Computed values

triclinic Hg6S2TeSe3 [P1]
functional: r2SCAN+rVV10
energy of mixing from Hg3SSe2 and Hg3STe2 in the Cmc21 structure: 3.119 meV/atom